Simulation summary

DFT-PBEsol run on TaWMo (Fmm2), -1.6% biaxial strain in the (001) plane finished: theoretical band gap Eg = 0.00 eV
HSE06@PBE run on SnSi5C6 (#156) finished: theoretical band gap Eg = 1.79 eV
PBE0@PBE run on GeSi5N8 (#6) finished: theoretical band gap Eg = 6.17 eV
AM05 run on SrAl2SnO6 (I-42m) finished: theoretical band gap Eg = 0.93 eV
DFT-PBEsol run on Hf5CuSn3 (#193), (0001) biaxial strain, ε = +2% finished: theoretical band gap Eg = 0.00 eV
PBE0@PBE run on magnesium metasilicate (#12), (001) biaxial strain, ε = +2% finished: theoretical band gap Eg = 6.99 eV; vs measured: unstrained MgSiO3 (enstatite, Pbca): band gap = 8.8 eV (300 K, normal-incidence specular reflectance)
revTPSS run on TaNbVN3 (P-6), -4.5% biaxial strain in the (0001) plane, other dimensions held finished: theoretical band gap Eg = 0.00 eV
HSEsol run on La2ScAlO6 (#148), (0001) biaxial strain, ε = -0.8% finished: theoretical band gap Eg = 6.13 eV
GW (G0W0 from LDA) run on InGa2P3 (#156), (11-20) biaxial strain, ε = -1.2% finished: theoretical band gap Eg = 1.43 eV
r2SCAN+rVV10 run on thallium iodide (#194) finished: theoretical band gap Eg = 3.11 eV; vs measured: TlI (Cmcm): band gap = 2.8 eV
HSE06@PBE run on CuPt-type InGaP2 finished: theoretical band gap Eg = 1.44 eV; vs measured: band gap = 1.8 eV (spontaneously ordered sample, approximate value)
HSEsol run on alpha-quartz SiO2 (P3221), -1.5% biaxial strain in the (0001) plane finished: theoretical band gap Eg = 7.65 eV; vs measured: unstrained SiO2 (quartz, P3121): band gap = 9.0 eV (approximate)
DFT-PBE run on RuAlN (P4/nmm) finished: theoretical band gap Eg = 0.00 eV
GW (G0W0 from PBE) run on Sn2Si3C5 (#156) finished: theoretical band gap Eg = 1.65 eV
DFT-r2SCAN run on KLaTi2O6 (#25) finished: theoretical band gap Eg = 2.36 eV
optB88-vdW run on CaLaAlO4 (#107) finished: theoretical band gap Eg = 3.08 eV
PBE0 run on ScGaN2 (#166) finished: theoretical band gap Eg = 3.38 eV
DFT-PBEsol run on Fe13Sn3 (#221) finished: theoretical band gap Eg = 0.00 eV
DFT (LDA) run on WMoO5 (Amm2) finished: theoretical band gap Eg = 0.00 eV
DFT-PBE run on Sr5Zn4Al (#123) finished: theoretical band gap Eg = 0.00 eV
DFT-PBE run on Hf4Zr3C3N4 (#107), uniaxially strained by +1% along [100] finished: theoretical band gap Eg = 0.00 eV
HSE06@PBE run on post-perovskite gallium oxide finished: theoretical band gap Eg = 3.04 eV; vs measured: Ga2O3 (C2/m): band gap = 4.9 eV (bulk)
HSE06+D3(BJ) run on Na2SrCdSb2 (#26) finished: theoretical band gap Eg = 0.89 eV
GW (G0W0 from PBE) run on alpha-B (R-3m), -2.4% biaxial strain in the (10-10) plane finished: theoretical band gap Eg = 1.83 eV; vs measured: unstrained B (phase not stated): band gap = 1.55 eV (298 K)